DFT results

gas-phase reaction Ti(MeCp)I3 → Ti(MeCp)I2 + I; PBE0-D3(BJ); Ti-I distance to the leaving ligand in the reactant 2.597 Å; total Wiberg-Mayer bond order to the leaving ligand 1.02; relaxed force constant of the bond that breaks 138 N/m; Bader charge on the leaving ligand in the reactant -0.49 e; electronic dissociation energy to unrelaxed fragments 280 kJ/mol
gas-phase reaction TiI(NMe2)3 → Ti(NMe2)3 + I; PBE0-D3(BJ); Ti-I distance to the leaving ligand in the reactant 2.660 Å; total Wiberg-Mayer bond order to the leaving ligand 0.75; relaxed force constant of the bond that breaks 123 N/m; Bader charge on the leaving ligand in the reactant -0.65 e; electronic dissociation energy to unrelaxed fragments 403 kJ/mol